Relaxed structures from a DFT study of these cases:
- C on O's site with added F near the interface of amorphous HfO2 on amorphous In2O3
- C on O's site near the interface of amorphous HfO2 on amorphous In2O3

They can include metastable forms and reference structures, such as a clean host or a free molecule. Learned potentials proposed many of the starting structures, and made any amorphous part.

A periodic cell (CHf40In52O157, charge +5, net moment 1 μB), relaxed in r2SCAN:
250
Lattice="11 0 0 0 11 0 0 0 26.2338" pbc="T T T"
O 7.715 3.699 0.01
O 9.502 6.931 0.224
In 2.043 5.444 0.342
Hf 7.764 8.078 0.255
O 5.805 9.388 0.302
O 10.929 4.466 0.37
Hf 5.859 5.277 0.361
O 4.111 6.247 0.379
In 9.752 0.12 0.638
O 1.097 0.812 0.586
O 7.732 0.938 0.726
In 4.147 8.197 1.012
O 2.71 3.538 1.092
O 2.481 9.487 1.168
In 5.853 0.218 1.491
In 0.725 2.809 1.591
O 6.834 6.878 1.589
O 8.548 9.447 1.58
O 3.864 1.142 1.659
In 0.563 8.413 1.724
O 9.938 1.728 2.02
In 10.102 5.595 1.962
O 1.814 6.752 2.011
In 8.008 2.758 2.075
O 5.526 4.569 2.224
In 2.185 0.172 2.476
O 6.167 1.944 2.665
In 4.24 2.991 2.778
O 8.481 4.664 2.868
O 0.517 4.437 3.018
O 10.237 7.391 3.034
O 4.489 7.631 3.077
O 0.478 10.022 3.153
In 6.8 5.839 3.361
O 5.991 10.167 3.436
O 1.409 1.866 3.482
In 7.902 9.128 3.478
In 2.917 6.365 3.663
In 10.284 1.182 4.069
O 8.335 2.087 4.117
O 3.324 4.464 4.37
O 7.883 7.349 4.483
In 6.549 1.003 4.639
O 3.006 10.491 4.553
O 4.544 2.134 4.694
In 4.571 9.021 4.654
In 1.292 3.677 4.803
O 8.302 10.556 4.919
In 10.189 6.765 4.979
In 1.188 9.497 5.098
O 2.598 7.787 5.246
O 6.473 5.003 5.25
O 10.48 2.849 5.47
In 8.467 3.545 5.629
O 10.978 0.154 5.746
O 0.805 5.597 5.815
In 3.413 1.017 6.006
In 4.91 3.838 5.955
O 10.714 8.434 6.123
O 9.017 5.527 6.172
O 5.417 7.954 6.208
O 6.781 2.476 6.278
In 7.123 6.671 6.397
O 5.39 10.907 6.388
O 1.886 2.428 6.587
In 9.291 9.917 6.589
In 2.423 6.517 6.985
In 10.985 1.705 7.319
O 4.132 5.258 7.372
O 7.924 8.45 7.415
O 4.307 2.348 7.506
O 1.807 10.101 7.538
In 10.491 5.022 7.64
In 5.956 9.309 7.73
O 9.382 3.172 7.753
In 6.14 1.453 7.949
C 2.877 10.591 7.91
O 1.501 4.912 8.295
O 10.075 10.975 8.264
In 2.805 3.343 8.517
O 7.283 5.686 8.451
O 10.313 6.934 8.591
O 1.926 7.628 8.66
In 0.304 8.948 8.873
O 3.505 10.716 8.948
O 6.954 10.817 8.904
O 5.418 7.878 9.149
In 5.294 5.644 9.179
In 8.368 7.39 9.223
O 6.423 2.945 9.33
O 1.245 2.076 9.372
In 8.313 3.779 9.516
In 1.024 6.136 9.941
In 8.734 0.059 10.03
O 10.21 4.653 9.95
O 9.496 9.086 9.979
O 3.981 4.209 10.096
O 9.239 1.996 10.647
O 1.168 9.878 10.629
In 2.063 0.662 10.73
In 0.137 3.065 11.009
In 5.367 2.822 11.143
O 7.588 7.568 11.161
In 5.167 8.086 11.165
O 3.125 7.342 11.271
O 7.429 4.235 11.442
O 5.464 6.022 11.371
O 3.701 1.554 11.482
O 0.166 7.188 11.508
O 1.522 4.779 11.568
O 6.615 1.39 12.037
In 3.531 5.403 12.003
In 9.371 8.354 12.006
In 1.676 8.527 12.147
O 8.57 10.379 12.169
O 1.027 1.629 12.456
In 8.237 2.671 12.507
In 7.321 5.983 12.568
O 10.157 3.677 12.879
In 10.932 5.583 12.944
O 4.53 3.731 13.006
O 5.583 8.925 12.994
In 6.665 10.661 13.123
In 2.901 2.41 13.28
O 9.184 6.733 13.38
O 10.956 9.02 13.396
O 3.01 9.13 13.581
In 9.917 10.768 13.782
O 9.149 1.636 14.067
O 3.805 6.108 14.079
O 1.547 3.872 14.212
O 7.099 3.443 14.267
O 6.455 6.081 14.459
O 3.616 1.032 14.646
Hf 0.009 2.647 14.616
O 0.656 6.399 14.726
Hf 4.409 8.112 14.738
O 8.739 9.253 14.772
Hf 5.356 4.335 14.859
In 2.165 10.497 14.875
O 0.407 0.582 15.043
O 6.802 0.396 15.099
Hf 10.39 7.996 15.293
Hf 2.339 5.505 15.499
Hf 7.864 2.228 15.723
O 9.624 3.634 15.697
O 6.136 8.47 15.674
O 1.158 8.848 15.724
O 3.537 3.861 15.855
O 3.794 9.752 16.105
Hf 4.861 0.643 16.268
O 9.131 6.512 16.255
O 3.299 7.181 16.289
O 5.84 2.594 16.357
Hf 7.081 6.865 16.39
Hf 7.999 10.037 16.523
O 9.094 0.789 16.567
O 0.849 2.417 16.585
O 5.683 5.358 16.681
O 9.985 9.322 16.971
Hf 9.318 4.754 17.343
O 1.696 5.047 17.35
Hf 2.26 8.544 17.394
Hf 0.027 0.784 17.46
O 6.221 10.742 17.484
O 8.001 3.222 17.56
O 3.592 1.19 17.664
Hf 2.503 3.121 17.671
O 7.662 8.362 17.696
O 1.46 10.42 17.878
Hf 6.194 4 18.041
O 0.641 7.465 18.065
O 7.58 5.641 18.236
O 4.33 3.498 18.538
O 10.569 4.461 18.796
O 8.463 10.322 18.845
Hf 9.983 8.618 18.904
O 1.431 1.681 18.963
O 10.008 1.573 19.052
O 3.13 9.063 19.201
Hf 6.532 9.673 19.151
Hf 1.183 5.824 19.34
Hf 2.877 0.153 19.409
O 5.779 7.857 19.379
O 3.105 6.289 19.534
O 2.083 3.894 19.636
O 8.992 7.223 19.886
O 4.935 10.74 19.908
O 6.099 4.44 20.097
Hf 0.184 2.932 20.153
Hf 7.094 6.399 20.212
O 10.516 9.948 20.285
Hf 8.906 0.575 20.459
Hf 4.069 3.664 20.527
Hf 3.986 7.669 20.504
O 7.196 1.796 20.628
O 0.44 7.457 20.568
O 3.639 1.701 20.807
O 7.165 10.235 21.085
O 0.258 4.912 21.184
O 8.407 5.111 21.238
O 1.919 10.744 21.235
O 9.562 2.458 21.394
Hf 5.615 0.773 21.539
O 5.435 6.628 21.462
Hf 0.836 9.087 21.746
Hf 9.865 6.514 21.802
Hf 7.442 3.491 21.862
O 1.082 2.439 21.984
O 3.178 4.697 21.977
O 7.766 7.564 22.001
O 2.744 8.081 22.041
O 5.363 2.843 22.17
O 9.32 0.089 22.406
O 10.005 8.48 22.628
O 4.264 10.905 22.744
Hf 2.505 1.077 22.809
Hf 8.061 9.507 22.903
Hf 1.321 4.416 22.974
O 6.444 4.798 23.2
O 0.695 6.462 23.181
Hf 10.247 1.732 23.307
Hf 6.383 6.83 23.359
O 6.795 0.356 23.554
O 8.261 2.893 23.611
Hf 4.438 4.371 23.622
O 6.156 8.867 23.632
O 2.998 2.799 23.827
O 9.267 6.189 23.824
O 4.46 6.454 23.824
O 0.851 0.555 23.854
O 1.133 8.995 23.85
O 10.83 3.583 24.016
Hf 2.589 7.307 23.99
O 2.498 5.183 24.496
Hf 5.046 10.314 24.551
Hf 10.471 7.751 24.676
O 8.623 8.908 24.796
O 3.182 0.42 24.873
O 9.351 1.11 25.041
O 3.49 8.887 25.029
Hf 7.4 1.748 25.099
In 9.312 4.568 25.121
O 6.821 6.591 25.345
O 5.004 3.788 25.491
Hf 1.702 10.199 25.463
O 5.505 1.046 25.658
O 1.252 7.246 25.679
In 3.599 2.178 25.93
O 10.865 9.432 26.221

A periodic cell (CHf40In52O157, charge +4), relaxed in r2SCAN:
250
Lattice="11 0 0 0 11 0 0 0 26.2338" pbc="T T T"
O 7.702 3.691 0.011
O 9.463 6.886 0.186
Hf 7.735 8.061 0.236
O 4.125 6.215 0.34
O 5.765 9.348 0.322
O 10.908 4.446 0.369
Hf 5.872 5.241 0.352
In 2.04 5.434 0.363
In 9.749 0.117 0.649
O 1.052 0.787 0.595
O 7.711 0.933 0.735
O 2.687 3.525 1.081
In 4.107 8.133 1.069
O 2.497 9.502 1.158
In 5.83 0.191 1.504
O 8.533 9.433 1.542
In 0.704 2.802 1.605
O 6.836 6.831 1.551
O 3.841 1.139 1.657
In 0.589 8.419 1.739
In 10.037 5.566 1.939
O 9.905 1.735 2.039
O 1.963 6.841 1.989
In 7.963 2.758 2.092
O 5.516 4.527 2.208
In 2.173 0.162 2.506
O 6.135 1.911 2.681
In 4.221 2.961 2.813
O 8.424 4.677 2.878
O 0.559 4.505 2.991
O 10.24 7.367 2.966
O 4.571 7.521 3.126
O 0.48 9.999 3.18
In 6.71 5.873 3.361
O 6.006 10.146 3.446
O 1.381 1.876 3.47
In 7.929 9.149 3.46
In 2.901 6.34 3.711
In 10.213 1.159 4.091
O 8.283 2.128 4.129
O 3.332 4.434 4.368
O 7.852 7.37 4.445
O 3.038 10.457 4.479
In 4.581 8.994 4.647
In 6.541 1.001 4.672
O 4.514 2.089 4.736
In 1.282 3.669 4.794
O 8.426 10.605 4.827
In 10.193 6.794 4.92
In 1.224 9.533 5.169
O 6.449 5.026 5.254
O 2.619 7.78 5.27
O 10.438 2.885 5.435
In 8.434 3.603 5.617
O 0.02 0.203 5.76
O 0.822 5.634 5.776
In 4.915 3.807 5.978
In 3.4 0.961 6.082
O 9.011 5.589 6.124
O 10.677 8.449 6.059
O 5.402 7.969 6.237
O 6.783 2.516 6.31
In 7.119 6.711 6.379
O 5.531 10.937 6.398
O 1.871 2.508 6.587
In 9.32 9.964 6.585
In 2.463 6.503 7.003
In 10.959 1.788 7.299
O 4.16 5.256 7.377
O 7.916 8.509 7.39
O 4.329 2.357 7.538
O 1.63 9.99 7.541
In 10.514 5.087 7.559
O 9.393 3.31 7.748
C 2.719 10.647 7.741
In 5.933 9.337 7.758
In 6.163 1.458 7.976
O 9.735 0.283 8.148
O 1.491 4.88 8.258
O 7.312 5.728 8.442
In 2.804 3.328 8.512
O 10.349 6.93 8.593
O 2.033 7.497 8.76
O 3.273 10.772 8.863
In 0.459 8.848 8.971
O 6.796 10.81 9.072
In 5.321 5.653 9.176
In 8.398 7.447 9.173
O 5.431 7.875 9.156
O 1.235 2.087 9.388
O 6.473 2.961 9.354
In 8.357 3.832 9.535
O 9.565 9.156 9.88
In 8.684 0.107 10
In 1.025 6.022 9.957
O 3.998 4.224 10.096
O 10.255 4.661 10.057
In 2.123 0.616 10.63
O 9.233 2.022 10.677
O 1.138 9.872 10.734
In 0.149 3.015 11.044
In 5.374 2.807 11.132
O 7.65 7.607 11.126
In 5.214 8.11 11.168
O 5.514 6.041 11.375
O 3.203 7.372 11.361
O 3.706 1.549 11.463
O 7.48 4.282 11.461
O 0.214 7.196 11.48
O 1.571 4.761 11.621
In 9.442 8.386 11.933
In 3.581 5.409 12.005
O 6.624 1.409 12.079
O 8.604 10.386 12.133
In 1.72 8.513 12.196
O 1.028 1.596 12.479
In 8.243 2.702 12.523
In 7.359 6.037 12.565
O 10.177 3.679 12.919
In 10.937 5.588 12.92
O 4.541 3.717 13.005
O 5.629 8.922 13.014
In 6.716 10.658 13.128
In 2.9 2.392 13.251
O 9.222 6.79 13.365
O 10.977 9.02 13.394
O 3.046 9.136 13.629
In 9.96 10.79 13.731
O 9.15 1.633 14.074
O 3.854 6.083 14.109
O 1.571 3.852 14.242
O 7.106 3.468 14.285
O 6.489 6.108 14.465
Hf 0.024 2.643 14.627
O 3.613 1.044 14.66
O 0.675 6.407 14.699
Hf 5.356 4.361 14.849
Hf 4.438 8.113 14.757
O 8.751 9.295 14.756
In 2.175 10.502 14.907
O 6.802 0.404 15.107
O 0.406 0.573 15.066
Hf 10.389 8.004 15.26
Hf 2.344 5.498 15.497
Hf 7.867 2.235 15.727
O 9.634 3.632 15.708
O 6.159 8.484 15.713
O 1.159 8.835 15.723
O 3.555 3.872 15.879
O 3.81 9.753 16.126
O 9.146 6.516 16.247
Hf 4.865 0.648 16.27
O 3.3 7.184 16.29
O 5.847 2.594 16.369
Hf 7.099 6.866 16.399
Hf 8.006 10.049 16.515
O 9.086 0.802 16.584
O 0.849 2.409 16.602
O 5.69 5.369 16.679
O 9.999 9.355 16.957
Hf 9.326 4.754 17.343
O 1.683 5.046 17.343
Hf 2.247 8.529 17.398
Hf 0.023 0.769 17.459
O 6.223 10.738 17.488
O 8.004 3.229 17.566
O 3.599 1.194 17.674
Hf 2.505 3.12 17.67
O 7.721 8.362 17.71
O 1.48 10.423 17.856
Hf 6.191 4.001 18.033
O 0.621 7.465 18.075
O 7.584 5.643 18.233
O 4.33 3.499 18.544
O 10.566 4.452 18.802
O 8.454 10.334 18.846
Hf 9.938 8.614 18.874
O 1.431 1.669 18.971
O 10.009 1.563 19.061
O 3.119 9.059 19.202
Hf 6.528 9.671 19.151
Hf 1.174 5.817 19.346
Hf 2.875 0.148 19.407
O 5.781 7.849 19.359
O 3.095 6.297 19.517
O 2.082 3.889 19.634
O 8.995 7.202 19.889
O 4.931 10.722 19.921
O 6.103 4.427 20.096
Hf 0.184 2.92 20.157
Hf 7.093 6.389 20.209
O 10.506 9.92 20.266
Hf 8.902 0.569 20.462
Hf 4.07 3.644 20.531
Hf 3.979 7.668 20.496
O 7.189 1.78 20.633
O 0.451 7.427 20.587
O 3.634 1.687 20.811
O 7.162 10.221 21.086
O 0.255 4.892 21.19
O 8.403 5.097 21.233
O 1.907 10.732 21.234
O 9.554 2.449 21.4
O 5.427 6.622 21.443
Hf 5.613 0.754 21.558
Hf 0.826 9.07 21.74
Hf 9.865 6.495 21.799
Hf 7.437 3.478 21.861
O 1.073 2.422 21.986
O 3.171 4.68 21.971
O 7.753 7.556 21.994
O 2.74 8.069 22.038
O 5.358 2.825 22.172
O 9.32 0.071 22.403
O 9.998 8.462 22.621
Hf 2.493 1.06 22.813
O 4.25 10.888 22.753
Hf 8.056 9.492 22.9
Hf 1.317 4.396 22.983
O 6.429 4.789 23.182
O 0.691 6.441 23.189
Hf 10.232 1.719 23.315
Hf 6.365 6.82 23.346
O 6.782 0.347 23.547
O 8.245 2.882 23.617
Hf 4.427 4.358 23.623
O 6.149 8.856 23.638
O 2.983 2.787 23.82
O 9.259 6.171 23.805
O 4.443 6.442 23.8
O 0.835 0.542 23.857
O 1.118 8.977 23.851
O 10.818 3.569 24.018
Hf 2.576 7.291 23.991
O 2.494 5.165 24.502
Hf 5.019 10.282 24.566
Hf 10.459 7.733 24.677
O 8.617 8.892 24.786
O 3.162 0.413 24.878
O 9.329 1.089 25.042
O 3.469 8.874 25.018
Hf 7.38 1.731 25.107
In 9.297 4.565 25.118
O 6.812 6.563 25.317
O 5.015 3.746 25.472
Hf 1.687 10.186 25.469
O 5.491 1.008 25.664
O 1.236 7.219 25.688
In 3.592 2.166 25.938
O 10.855 9.405 26.225

A periodic cell (CHf40In52O157, charge +6), relaxed in r2SCAN:
250
Lattice="11 0 0 0 11 0 0 0 26.2338" pbc="T T T"
O 10.911 9.548 0.039
O 9.482 7.016 0.225
Hf 7.702 8.11 0.204
Hf 5.812 5.288 0.337
O 5.79 9.456 0.287
O 10.928 4.506 0.366
In 2.031 5.489 0.355
O 4.065 6.277 0.44
In 9.552 0.049 0.485
O 1.448 1.02 0.537
O 7.675 1.016 0.659
In 4.178 8.249 1.005
O 2.686 3.603 1.174
O 2.455 9.5 1.204
In 5.898 0.261 1.501
O 8.459 9.506 1.524
In 0.682 2.816 1.552
O 3.979 1.211 1.725
O 6.752 7.048 1.653
In 0.541 8.507 1.774
O 9.966 1.579 1.899
In 10.161 5.727 1.935
In 8.15 2.804 2.035
O 1.473 6.627 2.12
O 5.614 4.579 2.2
In 2.259 0.234 2.469
O 8.466 4.759 2.649
O 6.384 1.954 2.742
In 4.289 3.09 2.712
O 10.072 7.571 3.033
O 0.159 4.249 3.075
O 4.264 7.69 3.06
O 0.513 10.116 3.242
In 6.855 5.843 3.334
In 7.952 9.011 3.418
O 6.056 10.167 3.46
O 1.367 1.878 3.565
In 2.674 6.516 3.811
In 10.336 0.924 3.913
O 8.723 2.255 4.212
O 3.328 4.552 4.25
O 7.897 7.3 4.535
O 3.054 10.564 4.453
In 6.763 0.995 4.574
O 4.622 2.294 4.599
In 4.59 9.036 4.626
In 1.319 3.792 4.666
O 8.454 10.557 4.752
In 10.236 6.841 4.971
O 6.582 4.948 5.259
In 1.264 9.643 5.268
O 1.106 5.876 5.424
O 2.713 8 5.369
In 8.335 3.586 5.722
O 10.914 0.301 5.806
In 3.59 1.061 5.795
In 4.802 4.035 5.848
O 9.23 5.438 6.124
O 10.709 8.512 6.096
O 6.809 2.284 6.222
O 5.508 8.016 6.16
In 7.13 6.68 6.42
O 5.261 10.912 6.484
O 0.915 3.187 6.589
In 9.258 9.93 6.573
In 2.531 6.731 7.092
O 4.17 2.576 7.293
O 4.284 5.509 7.276
O 2.203 0.879 7.374
O 7.936 8.459 7.428
O 1.995 9.704 7.421
In 10.991 1.578 7.538
O 9.327 3.027 7.582
In 10.669 4.819 7.572
In 5.922 9.296 7.773
In 5.98 1.466 7.913
C 2.523 10.739 7.952
O 1.663 5.059 8.25
O 10.102 10.832 8.32
O 7.324 5.638 8.376
O 10.357 6.842 8.512
In 2.725 3.335 8.563
O 1.935 7.617 8.866
In 0.311 8.912 8.9
O 6.928 10.852 8.853
O 3.286 10.732 8.953
O 5.42 7.832 9.145
O 6.347 2.974 9.239
In 5.331 5.601 9.159
In 8.435 7.307 9.197
O 1.201 2.108 9.441
In 8.313 3.676 9.424
O 10.255 4.494 9.767
In 0.946 6.083 9.944
O 9.481 9.001 9.997
In 8.677 10.972 10.048
O 3.966 4.193 10.053
O 9.216 1.938 10.583
In 2.105 0.621 10.736
O 1.062 9.912 10.687
In 5.361 2.835 11.129
In 0.114 3.021 11.062
O 7.591 7.475 11.125
In 5.197 8.035 11.166
O 5.464 5.954 11.342
O 7.437 4.176 11.352
O 3.166 7.359 11.367
O 3.683 1.592 11.483
O 0.146 7.141 11.534
O 1.5 4.744 11.555
O 6.6 1.353 11.961
In 3.511 5.399 11.992
In 9.336 8.296 12.029
In 1.65 8.519 12.138
O 8.532 10.331 12.168
O 1.014 1.612 12.505
In 8.215 2.625 12.47
In 7.325 5.897 12.545
O 10.112 3.669 12.849
O 4.515 3.738 12.986
In 10.944 5.557 12.999
O 5.572 8.91 12.983
In 6.626 10.658 13.115
In 2.88 2.432 13.287
O 9.159 6.666 13.375
O 10.926 8.984 13.404
O 2.979 9.161 13.573
In 9.899 10.742 13.77
O 9.137 1.616 14.039
O 3.81 6.099 14.088
O 7.068 3.411 14.207
O 1.497 3.901 14.202
O 6.48 6.038 14.443
O 3.603 1.045 14.636
Hf 10.989 2.627 14.61
Hf 4.369 8.124 14.72
Hf 5.341 4.331 14.846
O 0.652 6.417 14.754
O 8.724 9.234 14.784
In 2.145 10.518 14.871
O 6.782 0.398 15.079
O 0.368 0.565 15.061
Hf 10.39 8.007 15.321
Hf 2.335 5.512 15.509
Hf 7.845 2.235 15.698
O 9.596 3.636 15.666
O 6.098 8.452 15.652
O 1.149 8.868 15.732
O 3.51 3.85 15.835
O 3.774 9.767 16.103
Hf 4.84 0.652 16.259
O 5.824 2.61 16.332
O 9.127 6.52 16.263
O 3.28 7.194 16.286
Hf 7.065 6.866 16.361
Hf 7.983 10.048 16.518
O 9.066 0.804 16.555
O 0.828 2.419 16.568
O 5.662 5.365 16.666
O 9.98 9.361 16.983
Hf 9.302 4.755 17.326
Hf 0.003 0.777 17.446
O 1.691 5.055 17.358
Hf 2.252 8.559 17.395
O 7.977 3.231 17.535
O 6.206 10.748 17.465
O 3.572 1.204 17.653
Hf 2.483 3.122 17.666
O 7.638 8.367 17.68
O 1.451 10.43 17.882
Hf 6.174 4.011 18.029
O 0.627 7.478 18.064
O 7.563 5.646 18.226
O 4.308 3.512 18.532
O 10.55 4.473 18.788
O 8.438 10.329 18.841
O 1.41 1.692 18.949
Hf 9.97 8.63 18.904
O 9.988 1.579 19.036
Hf 6.508 9.685 19.139
O 3.112 9.068 19.213
Hf 1.164 5.833 19.339
Hf 2.856 0.168 19.399
O 5.757 7.871 19.389
O 2.059 3.902 19.64
O 3.092 6.281 19.555
O 8.977 7.231 19.885
O 4.918 10.775 19.869
Hf 0.163 2.942 20.139
O 6.077 4.461 20.09
Hf 7.079 6.418 20.19
O 10.495 9.959 20.282
Hf 8.878 0.593 20.443
Hf 4.038 3.694 20.521
Hf 3.965 7.676 20.511
O 7.171 1.818 20.605
O 0.424 7.472 20.572
O 3.61 1.723 20.801
O 7.134 10.249 21.081
O 0.234 4.932 21.187
O 1.893 10.759 21.228
O 8.371 5.144 21.258
O 9.54 2.476 21.368
Hf 5.585 0.794 21.509
O 5.423 6.636 21.473
Hf 0.816 9.105 21.742
Hf 7.402 3.512 21.837
Hf 9.845 6.536 21.802
O 1.054 2.454 21.981
O 3.155 4.714 21.992
O 7.746 7.595 21.999
O 2.727 8.089 22.053
O 5.33 2.859 22.168
O 9.296 0.109 22.389
O 9.989 8.5 22.633
O 4.255 10.882 22.692
Hf 2.489 1.086 22.791
Hf 8.046 9.525 22.894
Hf 1.296 4.431 22.975
O 6.41 4.792 23.237
O 0.665 6.482 23.204
Hf 10.226 1.756 23.274
Hf 6.368 6.824 23.342
O 6.756 0.383 23.532
O 8.24 2.922 23.564
Hf 4.399 4.371 23.641
O 6.189 8.86 23.701
O 2.945 2.815 23.843
O 9.232 6.237 23.841
O 0.831 0.576 23.858
O 4.448 6.463 23.855
O 1.122 9.017 23.855
O 10.8 3.603 24.012
Hf 2.576 7.323 23.996
O 2.468 5.207 24.508
Hf 5.049 10.364 24.521
Hf 10.461 7.776 24.679
O 3.191 0.41 24.788
O 8.667 9.018 24.825
O 9.292 1.171 24.994
Hf 7.323 1.825 25.049
In 9.294 4.587 25.106
O 3.481 8.902 25.053
O 6.805 6.593 25.362
Hf 1.733 10.207 25.444
O 4.92 3.809 25.537
O 5.447 1.096 25.636
O 1.244 7.299 25.705
In 3.445 2.149 25.964
O 7.689 3.726 26.194

A periodic cell (CHf40In52O157, charge +6), relaxed in r2SCAN:
250
Lattice="11 0 0 0 11 0 0 0 26.2338" pbc="T T T"
O 7.73 3.66 0.006
In 1.972 5.436 0.298
O 9.56 7.019 0.329
Hf 7.766 8.068 0.299
O 5.824 9.413 0.32
O 10.891 4.469 0.396
Hf 5.771 5.306 0.425
O 4.027 6.265 0.427
O 1.091 0.827 0.584
In 9.774 0.132 0.657
O 7.773 0.956 0.758
In 4.123 8.258 0.908
O 2.68 3.536 1.046
O 2.386 9.426 1.146
In 5.88 0.236 1.473
O 3.883 1.073 1.58
In 0.732 2.795 1.59
O 6.836 6.865 1.646
O 8.537 9.463 1.621
In 0.453 8.417 1.711
In 8.055 2.761 2.043
In 10.136 5.653 2.026
O 1.57 6.65 2.033
O 10.018 1.669 2.126
O 5.378 4.616 2.295
In 2.183 0.142 2.398
O 6.101 2.034 2.571
In 4.064 2.949 2.799
O 8.49 4.663 2.83
O 0.441 4.35 3.008
O 4.426 7.695 2.971
O 0.404 10.087 3.132
O 10.174 7.466 3.187
In 6.809 5.754 3.389
O 1.931 2.011 3.498
In 2.934 6.36 3.522
In 8.025 9.074 3.546
O 6.106 10.21 3.605
In 10.164 0.982 4.146
O 8.288 2.085 4.069
O 3.277 4.53 4.42
O 3.029 10.39 4.358
In 6.471 1.146 4.481
O 7.822 7.297 4.564
In 4.552 8.967 4.604
O 4.488 2.05 4.738
In 1.175 3.82 4.816
O 8.658 10.526 4.928
In 1.178 9.417 5.026
In 10.085 6.854 5.162
O 2.584 7.75 5.163
O 6.487 4.827 5.28
O 10.448 2.716 5.396
In 2.719 1.169 5.505
O 0.602 0.358 5.632
In 8.469 3.452 5.698
O 0.728 5.662 5.887
In 4.791 3.796 5.966
O 5.476 8.016 6.184
O 10.661 8.606 6.234
O 6.821 2.21 6.274
O 8.999 5.461 6.272
In 7.038 6.513 6.441
O 1.852 2.785 6.596
In 9.021 9.889 6.842
In 2.483 6.532 6.932
O 4.68 10.643 7.146
In 0.093 1.732 7.317
O 4.234 5.355 7.365
O 2.483 10.89 7.415
O 4.286 2.387 7.495
O 7.911 8.209 7.486
O 9.434 3.117 7.736
In 10.565 4.988 7.738
In 5.997 9.11 7.892
In 6.041 1.395 7.977
C 3.618 10.779 7.959
O 10.266 10.955 8.172
O 1.614 5.04 8.367
O 7.333 10.76 8.389
In 2.848 3.395 8.546
O 7.264 5.592 8.505
O 2.044 7.859 8.467
O 10.498 6.949 8.571
In 0.37 9.052 8.711
O 3.842 10.834 9.201
O 1.259 2.14 9.326
In 5.309 5.655 9.273
In 8.568 7.184 9.255
O 5.266 7.826 9.258
O 6.485 2.727 9.414
In 8.298 3.704 9.5
O 10.127 4.66 9.915
In 1.274 6.359 9.933
O 9.521 9.086 9.856
In 8.85 0.061 9.988
O 4.042 4.208 10.138
O 1.183 9.902 10.545
In 2.164 0.659 10.567
O 9.273 1.98 10.627
In 0.166 3.101 10.983
O 7.669 7.47 11.095
In 5.391 2.793 11.206
O 2.984 7.275 11.201
In 4.997 8.103 11.25
O 7.359 4.216 11.433
O 3.706 1.573 11.487
O 1.511 4.815 11.51
O 5.418 6.081 11.476
O 0.153 7.215 11.459
In 9.375 8.365 11.948
O 6.65 1.341 12.05
In 3.507 5.356 12.062
In 1.63 8.598 12.123
O 8.607 10.372 12.102
O 1.028 1.625 12.379
In 8.244 2.674 12.493
In 7.32 5.986 12.58
O 10.152 3.698 12.848
In 10.931 5.609 12.888
O 4.517 3.708 13.044
O 5.615 8.905 13.01
In 6.733 10.623 13.147
In 2.875 2.364 13.262
O 9.198 6.775 13.38
O 10.951 9.036 13.363
O 3.032 9.114 13.522
In 9.945 10.792 13.742
O 9.158 1.642 14.049
O 3.79 6.126 14.082
O 1.558 3.874 14.178
O 7.098 3.42 14.255
O 6.474 6.046 14.481
O 3.612 1.015 14.643
Hf 0.012 2.667 14.596
O 0.644 6.388 14.698
O 8.722 9.297 14.717
Hf 4.401 8.116 14.774
Hf 5.362 4.309 14.879
In 2.167 10.474 14.851
O 0.432 0.602 15.006
O 6.807 0.396 15.102
Hf 10.36 7.981 15.242
Hf 2.325 5.503 15.494
Hf 7.873 2.224 15.715
O 9.623 3.634 15.684
O 6.145 8.453 15.674
O 1.146 8.829 15.687
O 3.527 3.863 15.864
O 3.791 9.74 16.082
O 9.121 6.505 16.242
Hf 4.861 0.647 16.259
O 3.288 7.177 16.299
O 5.842 2.593 16.351
Hf 7.077 6.845 16.408
O 9.108 0.78 16.55
Hf 8 10.033 16.503
O 0.852 2.434 16.569
O 5.677 5.345 16.7
O 9.964 9.278 16.925
Hf 9.323 4.75 17.337
O 1.686 5.053 17.348
Hf 0.035 0.805 17.443
Hf 2.221 8.538 17.386
O 6.215 10.722 17.469
O 8.007 3.216 17.551
O 3.594 1.186 17.657
Hf 2.509 3.129 17.665
O 7.675 8.356 17.7
O 1.452 10.424 17.846
Hf 6.205 3.993 18.055
O 0.624 7.464 18.076
O 7.589 5.632 18.246
O 4.337 3.489 18.541
O 10.569 4.455 18.796
O 8.464 10.326 18.823
O 1.434 1.68 18.949
Hf 9.941 8.611 18.873
O 10.01 1.569 19.043
Hf 6.535 9.661 19.137
O 3.113 9.057 19.185
Hf 1.18 5.82 19.346
Hf 2.875 0.148 19.393
O 5.782 7.843 19.371
O 3.106 6.279 19.545
O 2.084 3.891 19.636
O 8.981 7.226 19.901
O 4.934 10.726 19.897
Hf 0.184 2.927 20.144
O 6.098 4.443 20.11
Hf 7.089 6.397 20.234
O 10.505 9.929 20.263
Hf 8.914 0.563 20.45
Hf 4.066 3.663 20.526
Hf 3.989 7.671 20.495
O 7.202 1.792 20.614
O 0.436 7.436 20.583
O 3.643 1.694 20.798
O 7.173 10.222 21.073
O 0.253 4.9 21.184
O 8.413 5.103 21.248
O 1.915 10.741 21.223
O 9.568 2.444 21.39
Hf 5.621 0.769 21.513
O 5.437 6.651 21.485
Hf 0.826 9.084 21.723
Hf 9.864 6.511 21.812
Hf 7.443 3.484 21.857
O 1.087 2.432 21.98
O 3.184 4.698 21.982
O 7.775 7.544 22.028
O 2.742 8.079 22.031
O 5.369 2.837 22.164
O 9.331 0.077 22.401
O 10.003 8.478 22.638
O 4.274 10.906 22.729
Hf 2.516 1.075 22.791
Hf 8.059 9.501 22.905
Hf 1.32 4.409 22.96
O 6.452 4.794 23.204
O 0.684 6.451 23.178
Hf 10.26 1.722 23.295
Hf 6.392 6.824 23.394
O 6.812 0.345 23.539
O 8.274 2.886 23.605
Hf 4.447 4.368 23.624
O 6.15 8.862 23.631
O 0.864 0.548 23.849
O 3.021 2.787 23.82
O 1.136 8.99 23.831
O 9.263 6.191 23.877
O 4.465 6.447 23.853
O 10.845 3.567 24.022
Hf 2.586 7.297 23.965
O 2.492 5.178 24.481
Hf 5.068 10.337 24.52
Hf 10.467 7.76 24.676
O 8.592 8.876 24.809
O 3.195 0.408 24.87
O 9.373 1.102 25.046
O 3.499 8.886 25.023
Hf 7.433 1.747 25.094
In 9.317 4.531 25.122
O 6.784 6.595 25.403
Hf 1.696 10.191 25.424
O 4.992 3.82 25.514
O 5.544 1.058 25.633
O 1.253 7.258 25.654
In 3.623 2.176 25.91
O 10.85 9.459 26.19
